Simulation summary

formula  space group  functional  formation energy [eV/atom]
NaReH2Cl8  P-1  r²SCAN+rVV10  -1.00
Rb3Sc3CrSe8  R-3m, rhombohedral  r²SCAN+rVV10  -1.59
Mg6AuSn2  Immm, orthorhombic  r2SCAN meta-GGA  -0.29
Li6Pd2O7  P-1  r2SCAN meta-GGA  -1.50
C4H5GdN2O7S  P21/c, monoclinic  r²SCAN+rVV10  -1.19
NiPt2Cu  I4/mmm  r2SCAN meta-GGA  -0.16
K3CeZr2Se6  C2/m, monoclinic  r²SCAN+rVV10  -1.69
Pd2Hg5  P4/mbm, tetragonal  r2SCAN meta-GGA  -0.11